DFT results

According to rev-vdW-DF2, atomic O adsorbed on Ru(0001), with a quarter layer of O in hcp hollows (2×2) (adsorbate loading of 0.99 per nm²) (remark: a bond of the surface opens) has a closest bonding distance of adsorbate O to surface Ru of 1.98 angstrom.